Task: estimate the rev-vdW-DF2 result for the band of the antisymmetric Si-O stretch of O bonded to two Si (one mode per cell) at the reacting site after the step O-H* + SiMe3(NMe2) → O-SiMe3* + HNMe2 on OH-terminated α-cristobalite SiO2(101) with 4.9 single Si-OH groups per nm² (cell area 1.6 nm²) (remark: the product may have lower forms).
Answer: d_avg of the bonds involved in the stretching mode 1.638 Å

Task: estimate the DFT-PBEsol result for the band of the antisymmetric C-H stretch of CH3 bonded to N (mixed with the C-H stretch of CH3 bonded to N; the 2nd highest in wavenumber of 3 such; 9 modes per cell) at the reacting site after the step Ti(NMe2)4 → Ti(NMe2)3* + NMe2* on bare iridium (111) substrate (cell area 1.0 nm²) (remark: the product may have lower forms).
Answer: d_avg of the bonds involved in the stretching mode 1.109 Å